DFT results

AgSb2O6 (C2/c) was studied in r²SCAN, where its shear modulus equals 43 GPa and its Young's modulus equals 112 GPa.
Within r²SCAN+U+rVV10, Ni2SnRe2TeO14 (P3, no. 143) is found to have a largest atomic moment of 1.72 μB, a magnetisation of 0.00 T and a lead of parallel spins over the best other order of -2 meV per magnetic atom.